| compound | space group | case | method | remark | result | experimental value |
|---|---|---|---|---|---|---|
| ordered Ga0.5Al0.5N | P3m1 | Cr(Ga), in the growth that favours it most | r²SCAN with HSE06 band edges | - | formation energy (EF = Eg/2) 1.11 eV | - |
| ordered In0.25Al0.75N | Cm | Mg(In) | r²SCAN with HSE06 band edges | further charges may be stable | trap level Et − Ev (0/−) 0.66 eV; trap depth Ec − Et (0/−) 2.84 eV | - |
| MoO3-II | P21/m | O vacancy, site 2e at 0.6 0.25 0.18 | HSE06 | further charges may be stable | ZPL energy for hole capture by the +1 charge state 2.25 eV; Franck–Condon shift for hole capture at charge +1 0.65 eV; average phonon energy for hole capture in charge state +1 95 meV; lower limit of the Huang-Rhys parameter for hole capture at q = +1 6.9; classical activation energy for non-radiative capture of a hole by the defect with charge +1 0.98 eV; peak emission energy Eem for hole capture at charge +1 (if radiative) 1.60 eV | - |
| ordered SrSe0.25S0.75 | C2/m | S(i), in the growth that favours it most | r²SCAN+rVV10 with HSE06 band edges | - | formation energy in the +2 charge state with the Fermi level at the valence band maximum 1.39 eV; formation energy in the +1 charge state with the Fermi level at the valence band maximum 1.24 eV; formation energy in the 0 charge state with the Fermi level at the valence band maximum 1.68 eV; formation energy in the -1 charge state with the Fermi level at the valence band maximum 5.07 eV; formation energy in the -2 charge state with the Fermi level at the valence band maximum 7.76 eV | - |
| AuAsTe4 | C2/m | - | r²SCAN+rVV10 | - | formation energy from the elements 0.01 eV/atom | - |
| gallium nitride | - | V(Ga)-F(i) | r2SCAN | v_Ga–F_i can rearrange into a lower defect | metastable trap level Et − Ev (2−/3−) 2.20 eV | - |
| CaBiO3 | P21/c | - | r2SCAN | - | V/N 14.4 Å^3/atom | - |
| Ba3P3N7 | P2/c | (010) face, top layer 2 Ba, then N | r2SCAN | - | average surface stress (fxx + fyy)/2 (positive in tension) 0.9 N/m | - |
| V6C5 | P3112 | (2-1-14) face, top layer V6C5, then V6C5 | r2SCAN | - | vacuum work function 4.12 eV | - |
| yttrium pentaphosphate | C2/c | H(i), in the growth that favours it most | r²SCAN with HSE06 band edges | - | formation energy in the +1 charge state with the Fermi level at the valence band maximum -2.19 eV; formation energy in the -1 charge state with the Fermi level at the valence band maximum 5.59 eV | - |
| sodalite-type Mg4P6N12S | - | V(N) | HSE06 | - | trap level Et − Ev (3+/+) 0.54 eV; trap depth Ec − Et (3+/+) 5.81 eV; trap level Et − Ev (+/0) 3.17 eV; trap depth Ec − Et (+/0) 3.18 eV; trap level Et − Ev (0/−) 3.18 eV; trap depth Ec − Et (0/−) 3.17 eV | - |
| CaMg5As4 | P-3m1 | (0001) face, top layer half a plane of Mg, then As | r2SCAN | - | average surface stress (fxx + fyy)/2 (positive in tension) -1.6 N/m | - |
| La2ScAlS6 | P21/c | (001) face, top layer half a plane of La2S2, then 2 S, ScAl, 2 S and La2S2, from the bulk band edges | HSE06 | - | electron affinity 2.63 eV | - |
| potassium beryllium phosphate | Pna21 | V(O) | DD-RSH-CAM | further charges may be stable; From another starting structure this defect rearranged the whole cell, so a lower form exists, its energies are upper limits, and its levels may be wrong | trap level Et − Ev (2+/+) 3.72 eV; trap depth Ec − Et (2+/+) 6.41 eV; trap level Et − Ev (+/0) 4.88 eV; trap depth Ec − Et (+/0) 5.25 eV | - |
| monoclinic zirconia | P21/c | Cl(O)-Ga(Zr) | HSE06 | the host may rearrange around Cl_O–Ga_Zr(+4) | trap level Et − Ev (4+/0) 0.76 eV; trap depth Ec − Et (4+/0) 4.45 eV | - |
| ZrAl8C7 | R-3m | (10-14) face, top layer half a plane of Al, then C | r2SCAN | - | average surface stress (fxx + fyy)/2 (positive in tension) 0.6 N/m | - |
| C6H3N2SBr | P-1 | excess electron self-trapped as a small polaron | r²SCAN+rVV10 | the carrier may be free | energy gain of the trapped state over the delocalized state 0.05 eV; Ec − Et 0.18 eV; lattice distortion energy 0.13 eV | - |
| lead(IV) sulfide | I4/mcm | V(S)⁰, S-rich | r2SCAN | - | formation enthalpy 0.52 eV | - |
| BaCuSeF | P4/nmm | (100) face, top layer BaCuSeF, then BaCuSeF, from the bulk band edges | HSE06 | - | electron affinity 1.21 eV | - |
| AlTaO4 | I41md | Al vacancy, in the growth that favours it most | r²SCAN with HSE06 band edges | - | formation energy in the +3 charge state with the Fermi level at the valence band maximum 4.80 eV; formation energy in the +2 charge state with the Fermi level at the valence band maximum 4.60 eV; formation energy in the +1 charge state with the Fermi level at the valence band maximum 5.36 eV; formation energy in the 0 charge state with the Fermi level at the valence band maximum 5.94 eV; formation energy in the -2 charge state with the Fermi level at the valence band maximum 7.60 eV; formation energy in the -3 charge state with the Fermi level at the valence band maximum 8.61 eV | - |
| wurtzite gallium antimonide | P63mc | (10-10) face, top layer GaSb, then GaSb, from the bulk band edges | HSE06 | - | electron affinity 3.93 eV | GaSb (cubic, F-43m): electron affinity 4.06 eV (300 K) |
| gallium selenide | C2/m | V(Ga), site 4i at 0.25 0 0.7, in the growth that favours it most | r²SCAN+rVV10 with HSE06 band edges | further charges may be stable | formation energy (EF = Eg/2) 1.28 eV | - |
| IrPS | P213 | F(S) | r²SCAN with HSE06 band edges | - | trap level Et − Ev (+/0) 1.97 eV; trap depth Ec − Et (+/0) 0.74 eV; trap level Et − Ev (0/−) 2.28 eV; trap depth Ec − Et (0/−) 0.44 eV | - |
| Zr6CN | P-31c | (2-1-12) surface, ending in half a plane of C over 2 Zr | r2SCAN | - | Δz of surface C (positive away from the slab center) -1.27 Å | - |